First-principles data

Calculations on the reaction Zn* + 2 HCl(g) + PEt3(g) → Zn vacancy holding 2 H + ZnCl2(PEt3)(g) at a top Zn atom (originally bonded to 3 O) on clean wurtzite ZnO(10-10) surface (simulation cell with a 1.34 nm² cross-section parallel to the surface) with r²SCAN+rVV10 (remark: not checked against measurements) yield an overall ΔE per removed atom of -2.41 eV.
Calculations on multilayer MoS2 with 8 layers in the AbA-BcB-CaC-AbA-BcB-CaC-AbA-BcB configuration (stacking listed bottom to top, anions in uppercase) with DFT (LDA) (remark: not checked against measurements) yield an interlayer spacing between layers 1 and 2 from the bottom (nearest atomic planes) of 2.893 Å, an interlayer spacing between layers 2 and 3 from the bottom (nearest atomic planes) of 2.894 Å, an interlayer spacing between layers 3 and 4 from the bottom (nearest atomic planes) of 2.895 Å, an interlayer spacing between layers 4 and 5 from the bottom (nearest atomic planes) of 2.894 Å, an interlayer spacing between layers 5 and 6 from the bottom (nearest atomic planes) of 2.895 Å and an interlayer spacing between layers 6 and 7 from the bottom (nearest atomic planes) of 2.894 Å.
With DFT-r2SCAN, we obtain for an O atom (bonded to 3 In; 2.87 Å from the defect) at interstitial H (charge -1; as H on metal; nearest metals In at 1.9 Å, In at 2.2 Å, In at 2.5 Å, In at 3.4 Å and In at 3.6 Å) in amorphous In-Ga-Zn oxide (In:Ga:Zn = 10:1:1) (remark: not checked against measurements; a learned potential made the glass; usually not the lowest form at this charge; includes a lasting rearrangement of the glass; without the cell's charged background, about 0.2 eV higher per unit of positive charge; with the core hole its sign may differ) an O 1s BE shift (initial state only) vs. mean O BE of the defect-free film of -0.07 eV and an initial-state O 1s core-level binding energy shift relative to the same atom in the defect-free structure of -0.09 eV.
With DFT-HSE06, we obtain for an O vacancy with added H near the interface of Al2O3 on Si(001) (0.2 Å into the amorphous Al2O3 from interface 1, the upper (001) face of Si against Al2O3) (remark: one site in one model; not checked against measurements) a binding energy (positive if bound) relative to interstitial H 6.4 Å into the amorphous Al2O3 (Fermi level at the VBM of Si) of -0.26 eV and a binding energy (positive if bound) relative to interstitial H 6.4 Å into the amorphous Al2O3 (Fermi level at mid-gap of Si) of -0.26 eV.
With scalar-relativistic r²SCAN, we obtain for an isolated pair of neutral H and Cr atoms (lowest electronic state found, positive if the Cr end is positive) a dipole moment at R = 0.05 Å of 0.35 D, a dipole moment at R = 0.07 Å of 0.45 D, a dipole moment at R = 0.1 Å of 0.35 D, a dipole moment at R = 0.125 Å of 0.23 D, a dipole moment at R = 0.15 Å of 0.24 D and a dipole moment at R = 0.2 Å of 0.22 D.
With PBE0-D3(BJ) on r²SCAN+rVV10 geometries, we obtain for the reaction Ti-O + H2O → Ti-OH + H-O of one molecule with one Ti-O bond in a-TiO2 (lowest among the bonds of this kind examined) (remark: barely checked against measurements; a learned potential made the glass; probably about 0.2 eV too low, to judge by coupled cluster on molecules; the search is unsure in glasses with a metal; the attacked bond doesn't fully break) a ΔE‡ (relative to the separated gas molecule and glass) of -0.33 eV.
Calculations on the hop of a host Hf atom into an adjacent Hf vacancy in dihafnium silicide (Hf2Si) (I4/mcm) (jump vector (-0.31, 0, -0.5) in fractional coordinates, jump length 3.3 Å) with RPBE (remark: not checked against measurements) yield a forward hop barrier of 3.01 eV.
Calculations on the gas-phase reaction MoCp(allyl)(CO)2 + NH3 → MoCp(NH2)(CO)2 + propene with CCSD(T)//PBE0-D3(BJ) (remark: not checked against measurements) yield a ΔH_rxn at 298 K of 71.4 kJ/mol.